Calculated properties

Formula, Space group, Case, Theory, Result
Pd2Sn, "Pnma, orthorhombic", "substitutional lead impurity at the tin site, 1/8 substitution", DFT-r2SCAN, length of lattice vector a 5.720 Å; cell length b 4.349 Å; lattice constant c 8.181 Å; ⟨d⟩ from the doped site to its 10 NNs 2.854 Å; lattice volume change on a per-atom basis 0.942 %
YLu2ScO6, "R3, rhombohedral", "neutral vacancy on the lutetium sublattice (site 2 of 2), vs. pure elements, 30 atoms/cell", MACE-MPA-0 (machine-learned potential), defect formation enthalpy ΔHf 12.54 eV